Q: What does HSE06 give for the complex formed by beryllium on the gallium site and an arsenic monovacancy in GaAs (gallium arsenide) (charge -1, spin 1/2, about Cs symmetry, nucleus: As with 4 Ga at 2.44 to 2.49 Å, 2.49 Å from the atom with the most spin, mean of 2 alike) (remark: this charge is never the stable one)?
A: The ⁷⁵As nuclear quadrupole coupling constant is 25.8 MHz, the η_EFG is 0.45, the Voronoi spin population of the atom is 0.059 electrons, the atomic s spin population ρs (PAW sphere) is 0.006 electrons, the atomic p spin population ρp (PAW sphere) is 0.023 electrons and the d contribution to the site's PAW-sphere spin magnetisation is 0.002 electrons.